{"formula": "Ge at the (10-11)[1-210] symmetric tilt grain boundary in hcp Ru", "case": "one solute atom per 0.66 nm²", "xc": "r²SCAN", "remark": "not checked against measurements", "free-surface segregation energy from a substitutional site in bulk Ru (negative if bound) (solute at its most stable site on either fracture surface) [eV]": -2.10}